DFT results

compound	system	functional	remark	¹⁷O quadrupole coupling C_Q (eQV_zz/h) [MHz]
a-InGaZnO (In:Ga:Zn = 3:1:2)	O atom (bonded to 3 In at 2.05 to 2.15 Å), defect-free, quenched sample 5	HSE06 on r2SCAN geometries	such values missed their lab check; a learned potential made the glass	5.94
a-InGaZnO4 (low density, 5.24 g/cc)	O atom (bonded to 2 In, 1 Ga and 1 Zn; 3.68 Å from the defect) at an O vacancy holding one H (charge -1; as H on metal; the missing O was bonded to 2 Ga and 1 Zn; nearest metals Zn at 1.5 Å, Ga at 1.7 Å, Ga at 2.1 Å, In at 3.3 Å and In at 3.8 Å)	LAK on r2SCAN geometries	such values missed their lab check; a learned potential made the glass; metals trap two of the electrons, and in HSE06 such forms are almost never as stable as charge +1	-2.05